compound	symmetry	functional	remark	result
Ge<sub>6</sub>Ru<sub>7</sub>U<sub>4</sub>	Im-3m	DFT-r2SCAN	-	atomic volume 17.1 Å³/atom
AlGa<sub>3</sub>Pt<sub>4</sub>Y<sub>2</sub>	P-4m2	DFT-r2SCAN	-	theoretical bandgap energy 0.00 eV
Mg<sub>3</sub>Zn<sub>13</sub>	Amm2	DFT-r2SCAN	-	ω<sub>p</sub> 8.29 eV; square root of the mean-square Fermi velocity 11.7 ×10⁵ m/s; ρλ 8.84 ×10⁻¹⁶ Ω m²; ω<sub>p</sub>,min 8.27 eV; Drude plasma energy (maximum over directions) 8.32 eV; figure of merit ρλ along the optimal transport axis 8.73 ×10⁻¹⁶ Ω m²
AlMnO<sub>8</sub>W<sub>2</sub>	P-1	r2SCAN+U shifted to the HSE06 gap	-	real part of the refractive index at 589 nm with the electric field 36° off the a axis 2.48; index of refraction at 589 nm along a principal axis tilted 33° from b 2.65; refractive index (589 nm, 51° from c) 2.83
CaGa<sub>3</sub>Sc<sub>2</sub>	P4/mmm	DFT-r2SCAN	-	Sc–Ga nearest-neighbor distance 2.88 Å; Ca–Ga nearest-neighbor distance 3.14 Å
FeGe<sub>2</sub>Ho	P2<sub>1</sub>/m	DFT-r2SCAN	-	Fe–Ge nearest-neighbor distance 2.29 Å; Ho–Fe nearest-neighbor distance 3.03 Å
YbPdZn	Pnma	DFT-r2SCAN	-	atomic volume 19.2 Å³/atom
Cs4Ge(P2S6)2	C2/c	r2SCAN+rVV10	-	electron DOS mass m<sub>de</sub> 2.5 m₀; conduction-band effective DOS at 300 K 1e+20 cm⁻³; gap to the next-higher conduction band 0.00 eV; effective mass (holes) 15 m₀; density-of-states mass m<sub>d</sub>* for holes 10 m₀; effective density of states for holes at T = 300 K 8.3e+20 cm⁻³
ClCuDyO<sub>6</sub>Te<sub>2</sub>	P2<sub>1</sub>/c	r2SCAN+U	-	enthalpy of formation -1.82 eV per atom
C4H4Br2O2	Pbca	r2SCAN+rVV10	-	mean atoms-in-molecules (AIM) basin volume for C 7.6 Å^3; mean atoms-in-molecules (AIM) basin volume for H 5.4 Å^3; mean atoms-in-molecules (AIM) basin volume for O 16.7 Å^3; mean atoms-in-molecules (AIM) basin volume for Br 34.0 Å^3
Nd3AlC	Pm-3m	DFT-r2SCAN	metallic, and in good metals electrons carry most of the heat	K/G 1.39; longitudinal sound velocity v<sub>L</sub> 4.73 km s⁻¹; speed of sound (transverse waves) 2.86 km s⁻¹; mean sound speed 3.16 km s⁻¹; Debye temperature θ<sub>D</sub> 316 K; κ<sub>L</sub>,min 0.65 W/(m K)
BaIn<sub>2</sub>PdSi	I4mm	DFT-r2SCAN	-	Ba 5p electron count per atom (filled states) 5.9; centroid of the occupied Ba 5p PDOS (E<sub>F</sub> = 0) -13.47 eV; Pd 4d electron count per atom (filled states) 9.4; centroid of the occupied Pd 4d PDOS (E<sub>F</sub> = 0) -3.15 eV; In 5s electron count per atom (filled states) 1.2; centroid of the occupied In 5s PDOS (E<sub>F</sub> = 0) -5.38 eV
As<sub>2</sub>AuBaPt	P4/nmm	DFT-r2SCAN	-	density of electronic states at ε<sub>F</sub> 0.27 per eV per atom
AuBa<sub>4</sub>In<sub>3</sub>	P4/mmm	DFT-r2SCAN	-	magnetic moment per atom 0.00 μ_B/atom
Al<sub>3</sub>MoTi<sub>6</sub>	P2<sub>1</sub>/m	DFT-r2SCAN	-	average Ti Bader charge 0.80 e; average Mo Bader charge -1.77 e; average Al Bader charge -1.02 e
Au<sub>4</sub>Mg<sub>5</sub>Zn<sub>4</sub>	I4/m	DFT-r2SCAN	-	second-order elastic constant C<sub>16</sub> 2.7 GPa